First-principles data

We ran r²SCAN+rVV10//rev-vdW-DF2 on the dissociation of adsorbed CH₃CH(CH₃)O into adsorbed CH₃C(CH₃)O and H on Ru(0001) (remark: the same calculation in rev-vdW-DF2 missed its lab check) and found that its transition-state energy relative to the adsorbed reactant is 0.79 eV.
When the dissociation of adsorbed SiOH into adsorbed OH and Si on Mo(110) is calculated with optB88-vdW//rev-vdW-DF2 (remark: the same calculation in rev-vdW-DF2 missed its lab check), the transition-state energy relative to the adsorbed reactant is 0.74 eV.
When Rh(cyclo-C(CHCH₃)CHCHCHCH)* → Rh* + cyclo-C(CHCH₃)CHCHCHCH* on Rh(111) is calculated with optB88-vdW//rev-vdW-DF2 (remark: the same calculation in rev-vdW-DF2 missed its lab check), the transition-state energy relative to the adsorbed reactant is 0.29 eV.